DFT results

Q: What does DFT-r2SCAN give for Ru1 Si7 (415̄0) (space group R3̄, rhombohedral)?
A: The surface energy is 1.3 J/m2.

Task: estimate the DFT-r2SCAN result for the (010) surface of Ba2MgO3 (space group C2/c).
Answer: surface energy 0.6 J/m2

Task: estimate the r²SCAN+rVV10 result for As4 Sn3 (411) (space group P4̄3m, cubic) (remark: may be polar).
Answer: surface energy 0.7 J/m2

Task: estimate the DFT-r2SCAN result for the (101) surface of Na3BeF5 (space group I4/mcm).
Answer: surface energy 0.5 J/m2

Task: estimate the DFT-r2SCAN result for Ag6 As1 Ge6 Sb5 Se18 (12̄0) (space group P1, triclinic).
Answer: surface energy 0.3 J/m2

Task: estimate the r²SCAN+rVV10 result for Br6 Cd2 Cs1 Rb1 (011̄8) (space group R32, rhombohedral).
Answer: surface energy 0.3 J/m2

Q: What does DFT-r2SCAN give for B4 Os3 Rh1 Sr1 (101) (space group Pc, monoclinic)?
A: The surface energy is 1.9 J/m2.

Q: What does DFT-r2SCAN give for Mn2 Sb1 Te1 (112̄2) (space group P6̄m2, hexagonal) (remark: perhaps lowered by a distortion)?
A: The surface energy is 0.6 J/m2.

Q: What does DFT-r2SCAN give for Al5 Ti1 (101̄1) (space group P6₃22, hexagonal)?
A: The surface energy is 1.3 J/m2.

Q: What does r²SCAN+rVV10 give for Bi1 Sb1 Te3 (112̄0) (space group R3m, rhombohedral)?
A: The surface energy is 0.5 J/m2.

Q: What does DFT-r2SCAN give for the (11-20) surface of Hf3MoAl2 (space group P-3m1)?
A: The surface energy is 2.1 J/m2.

Q: What does r²SCAN+rVV10 give for Al1 Sb1 (111) (space group Cm, monoclinic)?
A: The surface energy is 0.7 J/m2.

Task: estimate the DFT-r2SCAN result for Al6 Ca2 Cu3 Zn8 (010) (space group P1̄, triclinic).
Answer: surface energy 1.1 J/m2

Task: estimate the DFT-r2SCAN result for Al12 Cd1 Ni3 Zn2 (114) (space group I4₁/amd, tetragonal) (no spin).
Answer: surface energy 1.3 J/m2

Task: estimate the r²SCAN+rVV10 result for Cd1 Te2 (201) (space group Pa3̄, cubic).
Answer: surface energy 0.4 J/m2

Task: estimate the DFT-r2SCAN result for the (110) surface of TiTaCN (space group P4/mmm).
Answer: surface energy 1.6 J/m2

Q: What does r²SCAN+rVV10 give for Cu1 Ga1 Hg2 Te4 (103) (space group I4̄, tetragonal)?
A: The surface energy is 0.4 J/m2.

Task: estimate the DFT-r2SCAN result for La1 Pt1 Rh3 Sb1 Te3 Y3 (100) (space group Amm2, orthorhombic).
Answer: surface energy 1.1 J/m2

Q: What does DFT-r2SCAN give for Ir1 Mg2 Sn1 (0001) (space group P6₃/mmc, hexagonal)?
A: The surface energy is 0.9 J/m2.

Q: What does DFT-r2SCAN give for Bi1 Sb3 Zn2 (100) (space group P2₁/c, monoclinic)?
A: The surface energy is 0.2 J/m2.

Task: estimate the DFT-r2SCAN result for B1 Ga1 O4 Zn1 (112̄0) (space group R3, rhombohedral).
Answer: surface energy 1.1 J/m2

Task: estimate the DFT-r2SCAN result for the (211) surface of Na4ZnGa12P10 (space group I-43m) (remark: may be polar).
Answer: surface energy 0.8 J/m2

Q: What does DFT-r2SCAN give for Cr1 N5 O1 P2 Si1 (001) (space group Cm, monoclinic) (remark: may be polar)?
A: The surface energy is 2.8 J/m2.

Task: estimate the r²SCAN+rVV10 result for As1 Sb1 Te3 (100) (space group C2/m, monoclinic).
Answer: surface energy 0.2 J/m2